Calculated properties

HSE06 gives a nitrogen dopant on an oxygen site next to interstitial fluorine in m-HfO2 (remark: N_O–F_i can rearrange into a lower defect; F_i can rearrange into a lower defect) a pair binding energy for N_O (q = -1) + F_i (q = -1) -> (N_O-F_i) (q = -2) (> 0 is attractive) of -0.12 eV.